- ScZnGaAl [Pmmm]: HISS mean density of states in a window of roughly ±0.4 eV centred on EF 0.236 states/eV per atom
- Ga10Al6PSe13S2 [P3m1], middle pair: rVV10 (remark: doubtful: the reference from which the result counts may be unsound) defect–defect interaction energy (negative if attractive) -0.430 eV
- MnNbO4 (100) [No. 119], film thickness 5.8 Å: PBEsol mean density of states in a window of roughly ±0.2 eV centred on EF 0.143 states/eV per atom, spin polarization near the Fermi level 97.48 %
- Pd7Ge [No. 225], gallium replacing germanium, substitution level 1/4: r²SCAN mean density of states in a window of roughly ±0.4 eV centred on EF 1.100 states/eV per atom